Computed values

CaLi2GeSO3 (#8), Sb at the Ge position, 1 out of 4; r2SCAN; net spin magnetic moment per cell: 1 Bohr magnetons; maximum spin magnetic moment on a single atom: 0.205 Bohr magnetons
ZrWC2, (11-20) film, about 9 Å thick (on the ordered crystal's own axes), with Mo for the outermost W; r2SCAN; N(E) within ~0.2 eV of E_F: 0.503 states/eV per atom